Calculated properties

Task: estimate the r2SCAN ΔSCF on r2SCAN+rVV10 geometries result for an N atom (bonded to 2 C and Zr, and to Zr of the surface; one of 2 alike) of intact adsorbed Zr(NMe2)4 on hydroxylated monoclinic ZrO$_2$(-111) surface (4.5 bridging OH/nm²) (coverage 0.75 × 10¹⁴ cm⁻²) (remark: its lab check passed, but had no case like this; a bond of the surface opens).
Answer: N 1s binding energy (referenced to the vacuum level of the adsorbate-free surface, calibrated to one measured line) 402.39 eV

Task: estimate the PBEsol ΔSCF on r2SCAN+rVV10 geometries result for a surface N atom (bonded to 2 Si, and to Si of the adsorbate; 0.2 Å below the adsorbate-free surface's top heavy atom; one of 2 alike) beside reacted trisilylamine (split into H6NSi3 (on N and Si) and 3 × H (on Si)) on clean β-Si$_3$N$_4$(0001) surface (coverage 0.67 × 10¹⁴ cm⁻²) (remark: its lab check passed, but had no case like this; the surface is metastable, as it has a lower form; other products may be lower).
Answer: N 1s binding energy (referenced to the vacuum level of the adsorbate-free surface, calibrated to one measured line) 404.00 eV and N 1s CLS relative to the substrate component 1.18 eV

Task: estimate the PBEsol ΔSCF on r2SCAN+rVV10 geometries result for an N atom (in C12H29N3Ta; bonded to C and Ta) of the adsorbed product of the step O-H* + Ta(NtBu)(NEt2)3 → O-Ta(NtBu)(NEt2)2* + HNEt2 on am-HfO$_2$ with a surface OH concentration of 6.7 per nm² (coverage 0.84 × 10¹⁴ cm⁻²) (remark: its lab check passed, but had no case like this; one small patch, and a learned potential made the glass; the product may have lower forms).
Answer: N 1s binding energy (referenced to the vacuum level of the adsorbate-free surface, calibrated to one measured line) 401.03 eV

Task: estimate the r2SCAN ΔSCF on r2SCAN+rVV10 geometries result for an N atom (in a molecule with no bond to the surface; bonded to 2 C and Hf; one of 4 alike) of intact adsorbed Hf(NEt2)4 on α-Al$_2$O$_3$ (0001) (hydroxylated, bridging OH: 15.3 nm⁻²) (coverage 0.73 × 10¹⁴ cm⁻²) (remark: its lab check passed, but had no case like this).
Answer: N 1s binding energy (referenced to the vacuum level of the adsorbate-free surface, calibrated to one measured line) 401.89 eV

Task: estimate the PBEsol ΔSCF on r2SCAN+rVV10 geometries result for an N atom (bonded to 2 C and Si) of intact adsorbed SiMe2(NMe2)2 on F-covered α-cristobalite SiO$_2$(101) (F coverage = 4.9 nm⁻²) (coverage 0.61 × 10¹⁴ cm⁻²) (remark: its lab check passed, but had no case like this).
Answer: N 1s binding energy (referenced to the vacuum level of the adsorbate-free surface, calibrated to one measured line) 404.98 eV

Task: estimate the r2SCAN ΔSCF on r2SCAN+rVV10 geometries result for a surface N atom (bonded to 3 H and Al; donating 2 H bonds to Cl, donating an H bond to N; 0.1 Å above the adsorbate-free surface's top heavy atom) beside the adsorbed product of the step N-H* + TiCl4 → N-TiCl3* + HCl on AlN(10-10), with one NH2 on each top Al and one H on each top N (coverage 1.08 per nm²) (remark: its lab check passed, but had no case like this; the product may have lower forms).
Answer: N 1s binding energy (referenced to the vacuum level of the adsorbate-free surface, calibrated to one measured line) 404.09 eV, N 1s CLS relative to the substrate component 3.22 eV, N 1s XPS shift due to initial-state effects, measured from the substrate's own peak 1.94 eV and final-state contribution to the N 1s core-level shift relative to the substrate peak 1.28 eV

Q: What does RPBE ΔSCF on r2SCAN+rVV10 geometries give for an N atom (bonded to 2 C and Ti, and to Cu of the surface; one of 2 alike) of intact adsorbed Ti(NMe2)4 on bare Cu(111) (coverage 0.67 per nm²) (remark: its lab check passed, but had no case like this)?
A: The N 1s binding energy (referenced to the Fermi level, calibrated to one measured line) is 398.43 eV.